Calculated properties

Calculations on Br2 Sr1 (P4₂/mnm) (keeping the CaBr₂ lattice) with HSE06 yield a mean distance to the nearest neighbour of 2.899 Å and a mean distance from the Sr site to its 6 nearest neighbours of 2.918 Å. Calculations on Al3 Ni1 (C2/m) ([100] axis strained by +2%, remaining dimensions unchanged) with r2SCAN yield a mean distance to the nearest neighbour of 2.582 Å, a shortest distance from Al to its first shell of neighbours of 2.558 Å and a longest distance from Al to its first shell of neighbours of 2.866 Å. With r2SCAN, we obtain for Ga1 Sb1 (applied [110]–[001] shear of +4.5%) a mean distance to the nearest neighbour of 2.631 Å, a shortest distance from Ga to its first shell of neighbours of 2.631 Å and a longest distance from Ga to its first shell of neighbours of 2.682 Å. Calculations on Al1 S3 Si1 (P3̄1m) (keeping the InSiS₃ lattice) with HSE06+D3 yield a mean distance to the nearest neighbour of 2.242 Å and a mean distance from the Al site to its 6 nearest neighbours of 2.519 Å. With r2SCAN, we obtain for Rb1 Se2 Y1 (R3m) (keeping the KYSe₂ lattice) a mean distance to the nearest neighbour of 2.980 Å and a mean distance from the Rb site to its 6 nearest neighbours of 3.357 Å. Calculations on In3 Sb1 Te2 (Immm) (keeping the Sc₃SbTe₂ lattice) with r2SCAN yield a mean distance to the nearest neighbour of 2.913 Å and a mean distance from the In site to its 6 nearest neighbours of 2.946 Å. Calculations on Br1 Cl4 I1 Rb2 Th1 (Cm) (keeping the Cs₂ThCl₄IBr lattice) with HSE06 yield a mean distance to the nearest neighbour of 2.926 Å and a mean distance from the Rb site to its first shell of neighbours of 3.950 Å. Calculations on AuF (I4/mmm) with r²SCAN+rVV10 (remark: doubtful) yield a mean distance to the nearest neighbour of 2.394 Å, a lattice constant c of 10.47 Å and a mean distance from the Au site to its first shell of neighbours of 2.394 Å. Calculations on Ge1 O6 Si1 Sn1 (P312) (under biaxial strain of -4.5% in the (0001) plane, other dimensions fixed) with r2SCAN yield a mean distance to the nearest neighbour of 1.776 Å, a shortest distance from Sn to its first shell of neighbours of 2.017 Å and a longest distance from Sn to its first shell of neighbours of 2.017 Å. With HSE06, we obtain for F6 Sn1 Ti1 (Fm3̄m) (keeping the SnHfF₆ lattice) a mean distance to the nearest neighbour of 1.969 Å and a mean distance from the Ti site to its 6 nearest neighbours of 1.891 Å. With r2SCAN, we obtain for Ru1 Sb2 (Pnnm) (keeping the FeSb₂ lattice) a mean distance to the nearest neighbour of 2.556 Å and a mean distance from the Ru site to its 6 nearest neighbours of 2.584 Å. With r2SCAN, we obtain for Cu1 N1 Nb3 (Pm3̄m) (keeping the Nb₃AuN lattice) a mean distance to the nearest neighbour of 2.296 Å and a mean distance from the Cu site to its 12 nearest neighbours of 2.999 Å. With r2SCAN, we obtain for C1 Hf2 (P3̄1m) (keeping the Ta₂C lattice) a mean distance to the nearest neighbour of 2.179 Å and a mean distance from the Hf site to its 3 nearest neighbours of 2.179 Å. With rVV10, we obtain for Mo1 S6 V2 (R3̄) ([112̄0] axis strained by +2.4%, remaining dimensions unchanged) a mean distance to the nearest neighbour of 2.386 Å, a shortest distance from Mo to its first shell of neighbours of 2.438 Å and a longest distance from Mo to its first shell of neighbours of 2.450 Å. Calculations on La6 Lu1 O2 Sc1 (Fm3̄m) (under biaxial strain of +1% in the (001) plane, other dimensions fixed) with r2SCAN yield a mean distance to the nearest neighbour of 2.800 Å, a shortest distance from Lu to its first shell of neighbours of 3.657 Å and a longest distance from Lu to its first shell of neighbours of 3.675 Å. Calculations on Au1 Cs1 Se2 Zn1 (Cmme) (applied [001]–[100] shear of +3.38%) with r2SCAN yield a mean distance to the nearest neighbour of 2.715 Å, a shortest distance from Cs to its first shell of neighbours of 3.752 Å and a longest distance from Cs to its first shell of neighbours of 3.829 Å. With r2SCAN, we obtain for A15 V₃Ga (applied [110]–[001] shear of +3.6%) a mean distance to the nearest neighbour of 2.446 Å, a shortest distance from V to its first shell of neighbours of 2.374 Å and a longest distance from V to its first shell of neighbours of 3.017 Å. With r2SCAN, we obtain for Ca1 Cs1 H4 Rb1 (I4mm) (applied [100]–[001] shear of +3%) a mean distance to the nearest neighbour of 2.506 Å, a shortest distance from Cs to its first shell of neighbours of 3.036 Å and a longest distance from Cs to its first shell of neighbours of 3.268 Å. With r2SCAN, we obtain for Ge2 Ru1 (Pnnm) (keeping the PtGe₂ lattice) a mean distance to the nearest neighbour of 2.363 Å and a mean distance from the Ru site to its 6 nearest neighbours of 2.383 Å. Calculations on O3 Sb2 (P2₁/c) (under biaxial strain of -3.6% in the (010) plane, other dimensions fixed) with rVV10 yield a mean distance to the nearest neighbour of 2.059 Å, a shortest distance from O to its first shell of neighbours of 2.054 Å and a longest distance from O to its first shell of neighbours of 2.441 Å. Calculations on Hf3 P4 V1 (P3m1) (keeping the Hf₃TiP₄ lattice) with r2SCAN yield a mean distance to the nearest neighbour of 2.547 Å and a mean distance from the V site to its 6 nearest neighbours of 2.496 Å. Calculations on Y2Se3 (P21/m) (on the lattice of Bi2Se3) with PBEsol yield a mean distance to the nearest neighbour of 2.807 Å and a mean distance from the Y site to its 6 nearest neighbours of 2.886 Å. With r²SCAN+D3(BJ), we obtain for Bi4S4I3Cl (Cm) (on the lattice of Bi4Se4I3Cl) a mean distance to the nearest neighbour of 2.885 Å and a mean distance from the S site to its 3 nearest neighbours of 2.754 Å. Calculations on Sr6STeSe4 (C2/m) (on the lattice of Ba6STeSe4) with r2SCAN yield a mean distance to the nearest neighbour of 3.258 Å and a mean distance from the Sr site to its 6 nearest neighbours of 3.342 Å.